Relaxed structures from a DFT study of these cases:
- solid Fe2(acac)3(hfac)2; molecular crystal, an ordered model of a disordered crystal
- gaseous Fe2(acac)3(hfac)2; an ordered model of a disordered crystal

They can include metastable forms, forms that only their symmetry keeps from distorting, and reference structures, such as a clean host or a free molecule. Many lattices were held, and may come from another functional.

The crystal (Fe2C25H23O10F12, net moment 18 μB), relaxed in rev-vdW-DF2 with the lattice free:
{"group": "P-1", "cell": {"a": 9.541, "b": 11.597, "c": 16.354, "alpha": 102.46, "beta": 96.42, "gamma": 112.18}, "sites": [["C", "2i", 0.0005, 0.9649, 0.2676], ["C", "2i", 0.0178, 0.3143, 0.5421], ["C", "2i", 0.0437, 0.1967, 0.0886], ["C", "2i", 0.0742, 0.4808, 0.8462], ["C", "2i", 0.0781, 0.0378, 0.6647], ["C", "2i", 0.0811, 0.5843, 0.1289], ["C", "2i", 0.0838, 0.3029, 0.2437], ["C", "2i", 0.1126, 0.1965, 0.0106], ["C", "2i", 0.1242, 0.4555, 0.593], ["C", "2i", 0.1375, 0.2799, 0.1693], ["C", "2i", 0.1428, 0.9374, 0.2742], ["C", "2i", 0.1711, 0.4159, 0.8354], ["C", "2i", 0.1899, 0.402, 0.3237], ["C", "2i", 0.2175, 0.0222, 0.6667], ["C", "2i", 0.2526, 0.519, 0.5603], ["C", "2i", 0.3024, 0.041, 0.5952], ["C", "2i", 0.3075, 0.4702, 0.8063], ["C", "2i", 0.35, 0.6496, 0.5978], ["C", "2i", 0.3871, 0.1427, 0.1573], ["C", "2i", 0.4062, 0.7263, 0.01], ["C", "2i", 0.417, 0.4015, 0.8012], ["C", "2i", 0.4194, 0.9432, 0.0881], ["C", "2i", 0.4843, 0.7143, 0.5561], ["C", "2i", 0.4876, 0.073, 0.1359], ["C", "2i", 0.4982, 0.8646, 0.0626], ["F", "2i", 0.0488, 0.6927, 0.5384], ["F", "2i", 0.0894, 0.6849, 0.0963], ["F", "2i", 0.0981, 0.7408, 0.4191], ["F", "2i", 0.0997, 0.2392, 0.5318], ["F", "2i", 0.1094, 0.4984, 0.0696], ["F", "2i", 0.1997, 0.6328, 0.1994], ["F", "2i", 0.3597, 0.2852, 0.8184], ["F", "2i", 0.3763, 0.2485, 0.3897], ["F", "2i", 0.446, 0.5223, 0.1402], ["F", "2i", 0.4524, 0.382, 0.7224], ["F", "2i", 0.4805, 0.823, 0.5391], ["F", "2i", 0.4847, 0.6352, 0.4813], ["Fe", "2i", 0.2011, 0.942, 0.8274], ["Fe", "2i", 0.223, 0.6714, 0.754], ["H", "2i", 0.022, 0.1631, 0.9525], ["H", "2i", 0.0332, 0.0612, 0.6092], ["H", "2i", 0.1415, 0.3235, 0.8501], ["H", "2i", 0.1462, 0.8812, 0.3199], ["H", "2i", 0.1491, 0.8859, 0.2108], ["H", "2i", 0.1522, 0.4813, 0.3411], ["H", "2i", 0.1669, 0.127, 0.0038], ["H", "2i", 0.181, 0.3555, 0.376], ["H", "2i", 0.203, 0.2923, 0.0152], ["H", "2i", 0.2387, 0.0598, 0.5431], ["H", "2i", 0.2466, 0.03, 0.2962], ["H", "2i", 0.2585, 0.3389, 0.1716], ["H", "2i", 0.2638, 0.0783, 0.1335], ["H", "2i", 0.2749, 0.4661, 0.5035], ["H", "2i", 0.294, 0.8998, 0.0654], ["H", "2i", 0.2997, 0.7146, 0.9688], ["H", "2i", 0.3106, 0.4421, 0.3165], ["H", "2i", 0.3241, 0.9547, 0.5701], ["H", "2i", 0.3734, 0.6651, 0.0537], ["H", "2i", 0.4104, 0.1839, 0.2272], ["H", "2i", 0.4164, 0.1237, 0.6211], ["H", "2i", 0.4165, 0.2254, 0.1298], ["H", "2i", 0.4778, 0.6925, 0.9715], ["O", "2i", 0.0416, 0.0106, 0.8021], ["O", "2i", 0.0617, 0.7579, 0.7513], ["O", "2i", 0.0854, 0.5023, 0.6598], ["O", "2i", 0.0983, 0.8812, 0.9219], ["O", "2i", 0.0983, 0.5918, 0.8355], ["O", "2i", 0.2829, 0.9956, 0.7289], ["O", "2i", 0.3418, 0.7259, 0.6645], ["O", "2i", 0.3547, 0.0974, 0.9174], ["O", "2i", 0.3555, 0.5745, 0.7837], ["O", "2i", 0.3621, 0.8602, 0.8375]]}

A free molecule (25 C, 12 F, 2 Fe, 23 H and 10 O atoms, net moment 9 μB), relaxed in rev-vdW-DF2:
72
pbc="F F F"
H -4.259 1.991 2.045
H 0.837 -0.334 4.236
H -2.215 -3.166 -3.224
H 1.651 4.244 -2.347
H 5.114 -0.965 -0.914
H -4.538 2.819 -0.149
H -4.536 1.559 -1.429
H -3.071 2.502 -1.136
H -4.381 -0.581 4.387
H -4.339 1.21 4.268
H -2.87 0.279 4.716
H -0.14 -3.634 4.198
H 1.207 -2.588 4.767
H 1.411 -3.655 3.34
H -4.647 -4.082 -0.978
H -3.373 -5.287 -0.752
H -3.753 -4.702 -2.406
H 1.322 2.247 2.186
H 0.696 1.985 3.843
H -0.396 2.536 2.521
H -0.464 -0.249 -3.546
H -0.721 -1.845 -4.326
H 0.779 -1.489 -3.403
F -1.792 3.567 -3.012
F 0.034 4.173 -4.069
F -0.768 2.148 -4.34
F 3.556 4.854 -1.059
F 3.163 4.188 0.999
F 4.499 3.02 -0.296
F 5.507 -0.32 -3.191
F 3.659 -0.422 -4.375
F 4.241 1.465 -3.411
F 3.538 -2.861 1.863
F 5.396 -1.847 1.278
F 3.939 -0.818 2.563
O -2.814 0.01 -0.2
O -2.724 -0.943 2.361
O -0.359 -2.35 1.879
O -2.508 -2.929 0.075
O -0.217 1.541 -1.716
O 1.991 1.851 -0.048
O 2.157 0.008 -2.121
O 2.074 -0.945 0.475
C -3.701 1.121 1.702
C 0.39 -0.573 3.271
C -1.963 -2.776 -2.239
C 1.378 3.335 -1.819
C 4.042 -0.789 -0.884
C -3.449 0.997 0.323
C -3.367 0.134 2.644
C 0.209 -1.941 2.947
C -2.662 -3.311 -1.136
C 0.149 0.477 2.395
C -0.954 -1.811 -2.183
C 0.255 2.611 -2.231
C 2.157 2.908 -0.737
C 3.396 -0.258 -2.007
C 3.324 -1.088 0.278
O -0.34 0.3 1.188
O -0.532 -1.296 -1.061
C -3.939 2.042 -0.64
C -3.774 0.287 4.086
C 0.709 -3.005 3.884
C -3.666 -4.412 -1.352
C 0.461 1.892 2.775
C -0.31 -1.335 -3.447
C -0.562 3.134 -3.424
C 3.354 3.755 -0.283
C 4.216 0.109 -3.252
C 4.066 -1.657 1.496
Fe -1.614 -1.289 0.734
Fe 0.839 0.253 -0.577

A free molecule (25 C, 12 F, 2 Fe, 23 H and 10 O atoms, net moment 9 μB), relaxed in rev-vdW-DF2:
72
pbc="F F F"
H -4.257 1.994 2.073
H 0.83 -0.339 4.221
H -2.23 -3.158 -3.236
H 1.68 4.245 -2.334
H 5.119 -0.938 -0.883
H -4.533 2.843 -0.11
H -4.613 1.569 -1.373
H -3.115 2.48 -1.153
H -4.35 -0.591 4.414
H -4.329 1.2 4.291
H -2.845 0.286 4.721
H 1.165 -2.594 4.767
H 1.504 -3.583 3.313
H -0.079 -3.709 4.099
H -3.437 -5.255 -0.735
H -3.755 -4.711 -2.416
H -4.685 -4.038 -1.038
H 0.686 1.983 3.831
H -0.397 2.537 2.503
H 1.321 2.238 2.177
H -0.481 -0.244 -3.556
H -0.722 -1.845 -4.332
H 0.769 -1.476 -3.4
F -1.783 3.584 -2.952
F 0.027 4.216 -4.024
F -0.773 2.193 -4.321
F 3.59 4.841 -1.052
F 3.271 4.122 1
F 4.546 2.979 -0.377
F 5.561 -0.193 -3.107
F 3.77 -0.479 -4.343
F 4.18 1.485 -3.443
F 3.586 -2.977 1.721
F 5.385 -1.779 1.325
F 3.792 -0.979 2.61
O -2.84 0.015 -0.191
O -2.732 -0.948 2.365
O -0.375 -2.352 1.867
O -2.533 -2.919 0.061
O -0.203 1.552 -1.708
O 2.013 1.838 -0.047
O 2.169 0.012 -2.127
O 2.057 -0.968 0.457
C -3.706 1.122 1.722
C 0.379 -0.577 3.258
C -1.981 -2.767 -2.251
C 1.404 3.335 -1.808
C 4.045 -0.776 -0.869
C -3.469 1.002 0.34
C -3.367 0.131 2.658
C 0.203 -1.944 2.93
C -2.685 -3.3 -1.151
C 0.138 0.475 2.383
C -0.971 -1.803 -2.191
C 0.272 2.623 -2.217
C 2.188 2.895 -0.735
C 3.41 -0.239 -1.996
C 3.311 -1.1 0.276
O -0.352 0.299 1.176
O -0.552 -1.287 -1.068
C -3.972 2.047 -0.616
C -3.757 0.282 4.104
C 0.732 -3.009 3.849
C -3.697 -4.393 -1.369
C 0.455 1.889 2.762
C -0.32 -1.329 -3.453
C -0.557 3.164 -3.39
C 3.407 3.722 -0.299
C 4.246 0.14 -3.227
C 4.036 -1.708 1.485
Fe -1.633 -1.286 0.727
Fe 0.839 0.252 -0.584
